Computed values

We ran r2SCAN+rVV10 on the etch step Cl(g) → Cl (on its neighbour Si), with none of the surface's bonds parted (the first reaction of Cl• near the Si-Si back bond of (*GeCl)(*Si)2SiCl) on Si0.5Ge0.5(100)-(2×1) with one Cl per dimer atom (near the site: one Si atom starts bonded to Si at 2.35, Ge at 2.38, Ge at 2.40, Ge at 2.40 Å, 1.22 nm² cell) (remark: its electronic state is in doubt; one random arrangement of the alloy; the etchant has already bound at the start; the saddle may be that of another motion) and found that its interatomic Si-Cl distance in the activated complex (bond made by the reaction) is 2.74 Å and its lower bound on the imaginary frequency of the transition state is 21 1/cm.
When the (Al_Ga–O_i) defect complex in InGaZnO4 in P2/m (Ga and Zn ordered in rows, charge -2, C1 symmetry, local vibrational mode: the 2nd highest of 3 found about its light atoms) is calculated with r2SCAN (remark: its lab check passed, but had no case like this; the structure may be metastable in r2SCAN; may lie within the host's longitudinal optical band), the harmonic vibrational frequency is 715 1/cm and the harmonic frequency ω with an O atom 1.80 Å away from the defect's Al labeled as ¹⁸O instead of ¹⁶O is 709 1/cm.
We ran r2SCAN with semicore states on an In atom (bonded to 6 O at 2.10 to 2.47 Å) in a-In–Ga–Zn–O with cation ratio In:Ga:Zn = 1:1:2 (defect-free, quenched sample 7) (remark: such values missed their lab check, which had only other elements; a learned potential made the glass) and found that its C_Q (e²qQ/h) of ¹¹⁵In is 280 MHz.
When a gain peak (mostly the scissor of BH2 bonded to two Si) in the infrared difference spectrum (after less before, reacting groups only, field normal to the surface, 20 cm-1 line width) of the step BH3(g) + H* → BH2* + H2(g) (at a surface Si atom) on Si(001)(2×1)-H (2.4 nm² cell) is calculated with r2SCAN+rVV10 (remark: not checked against measurements; other bonds also changed, which the equation doesn't show; the product may have lower forms), the IR intensity gain per cell, expressed as a single line of equal peak height is 4.6 km/mol.
When the product complex of the gas-phase protolysis Ti(CH3CH(CH3)O)4 + HCl → Ti(CH3CH(CH3)O)3Cl + CH3CH(CH3)OH (singlet) is calculated with ωB97X-D3(BJ), the S − ΣS(free reactants) at 298 K, 1 bar is -149.5 J/(mol K) and the sum of Hirshfeld charges on the atoms of the first reactant is 0.10 e.
When the reaction Al(Me-amd)Cl2* → AlCl2* + Me-amd* on Al-terminated NiAl(100) (Me-amd: N,N'-dimethylacetamidinate) is calculated with rev-vdW-DF2, the stretched Al-N bond length in the TS geometry (bond breaking) is 2.76 Å, the ν‡ (magnitude of the imaginary frequency, fixed slab) is 87 1/cm, the net Bader charge of the adsorbate at the transition state is -1.75 e and the zero-point vibrational energy correction to the forward reaction barrier is 0.01 eV.
When the wet-etch reaction in which liquid water breaks the Si-Si bond of silicon modeled as a SiH2(SiH3)-SiH3 cluster (no further explicit waters, etchant at 1 mol/L, direct path with no adduct) is calculated with ωB97M-V/SMD//B3LYP-D4 (remark: this method missed its lab check; the change with temperature is unreliable), the free energy of activation ΔG_act (80 °C, max. rise from reactants or any prior minimum) is 181.1 kJ mol⁻¹, the log10(k_Eyring/s⁻¹) per bond at 80 °C in pure water is -13.9, the free energy of activation ΔG_act (160 °C, max. rise from reactants or any prior minimum) is 188.0 kJ mol⁻¹ and the log10(k_Eyring/s⁻¹) per bond at 160 °C in pure water is -9.7.
We ran r2SCAN+rVV10//rev-vdW-DF2 on the reaction HCOOH* → CHOH* + O* on Rh(211) precovered with 1.7 (Cp) per nm² (1.78 nm² cell) (remark: the same calculation in rev-vdW-DF2 missed its lab check on clean surfaces' barriers; the barrier may be too high, as the path starts above the reactants' lowest state; the search may have missed a lower arrangement of the layer; the slab's lower magnetic state isn't used) and found that its activation energy from the adsorbed reactant is 1.07 eV and its Ea of the reverse step, with the products adsorbed apart as the reference is 1.36 eV.
We ran r2SCAN ΔSCF on r2SCAN+rVV10 geometries on a C atom (in C4H10N; bonded to 3 H and C; one of 2 alike) of the adsorbed product of the step SiH2(NEt2)2 → SiH2(NEt2)* + NEt2* on bare, unpassivated (100) TiN (coverage 0.86 per nm²) (remark: its lab check passed, but had no case like this; the program warned about the relaxation's electronic state; the product may have lower forms; the hole is probably overscreened in this small cell) and found that its binding energy of the C 1s photoemission line (zero at the Fermi level, calibrated using one measured line) is 285.83 eV.
We ran HSE06 on r2SCAN+rVV10 geometries on P42/nmc tetragonal HfO2, Pr on 6.25% of cation sites, compensating O vacancies on 1.56% of O sites (stress-free, one quasi-random Hf30Pr2O63 cell) (remark: the same calculation in r2SCAN+rVV10 missed its lab check; the tetragonal cell is distorted, and is tetragonal only on average) and found that its energy relative to the polar o-phase (Pca2_1) is 27.7 meV per formula unit.
When the (Al_Ge–Li_i) defect complex in Ge (at the measured lattice, charge 0, C3v symmetry, local vibrational mode: the 3rd highest of 4, 2-fold degenerate) is calculated with r2SCAN, the harmonic vibrational frequency is 338 1/cm, the vibrational wavenumber in the harmonic approximation using a cell with 64 sites and a single k point is 356 1/cm and the harmonic frequency with ⁶Li replacing ⁷Li at the defect's Li site is 339 1/cm.
When a C atom (in a molecule with no bond to the surface; bonded to 2 H, O and C; one of 4 alike) of intact adsorbed Si(OEt)4 on TMS-functionalized α-cristobalite SiO2(101) with 2.4 O-TMS and 2.4 OH per nm² (coverage 0.61 per nm²) is calculated with r2SCAN+rVV10 (remark: one of several forms of this termination), the d(C–H) is 1.10 Å, the d(C–O) is 1.43 Å, the C-C bond distance is 1.51 Å and the vertical position with respect to the top non-H surface atom prior to adsorption is -0.6 Å.
When the reaction WCl5 → WCl4* + Cl* (dissociative adsorption) on bare Ta(110) surface (1.23 nm² cell) is calculated with RPBE//r2SCAN+rVV10 (remark: not checked against measurements; other bonds change too), the E(product) − E(separated reactants) is -6.66 eV.
We ran DD-PBE0 on r2SCAN geometries on W interstitial in hydrogenated amorphous silicon nitride (a-SiN:H, 20 at.% H) (Fermi level at mid-gap) (remark: not checked against measurements; the glass is a bond-switching model; no lower charge was tried) and found that its charge state with the lowest formation energy is 0.00 e.
We ran r2SCAN+rVV10 on a freestanding (111)-oriented nonpolar Pbcn HfO2 thin film with a thickness of 5 cation layers (indexed on a 4.9 × 5.7 × 5.2 Å cell, at -1.5% biaxial strain, bare) (remark: not checked against measurements; it may have no barrier to the lower form; only metastable) and found that its average bond length of 2-fold coordinated O at the surface with the lower vacuum level is 1.99 Å, its average Bader charge of O bonded to 2 cations at the surface with the lower vacuum level is -1.27 e, its average bond length of 3-fold coordinated O at the surface with the lower vacuum level is 2.13 Å, its average Bader charge of O bonded to 3 cations at the surface with the lower vacuum level is -1.33 e, its average bond length of 4-fold coordinated O at the surface with the lower vacuum level is 2.21 Å and its average Bader charge of O bonded to 4 cations at the surface with the lower vacuum level is -1.34 e.
We ran r2SCAN on a recoiling S atom in MoS2 (2H polytype, bonded to 3 Mo, 150-atom cell at 0 K, at r2SCAN+rVV10's lattice, kicked along [-0.18 -0.82 1 0.12], 50° from pointing at a bonded neighbour, on a line that passes 0.8 Å from the Mo atom 3.9 Å ahead, one trajectory after a recoil of 24.8 eV) (remark: not checked against measurements) and found that its trajectory's peak potential energy above that of the defect-free crystal is 20.67 eV.